DFT-HSE06 predicts that the La-Zr pair (La(Hf)–Zr(Hf)) in monoclinic HfO2 (space group P2_1/c) (charge +2, spin 3/2, about C1 symmetry) has a total net spin on hafnium atoms of -0.08 electrons, a total net spin on lanthanum atoms of 0.04 electrons, a total net spin on oxygen atoms of 3.07 electrons and a total net spin on zirconium atoms of -0.03 electrons.